DFT results

rev-vdW-DF2 predicts that an adlayer of atomic Al on Al/Cu-terminated θ-CuAl2(101) (1.41 nm² cell) has a Φ(θ = 12.8 nm⁻²) of 4.34 eV, an average net Bader charge on each adsorbate at 12.8 nm^-2 of 0.18 e, a Φ(θ = 14.9 nm⁻²) of 4.21 eV and an average net Bader charge on each adsorbate at 14.9 nm^-2 of 0.15 e.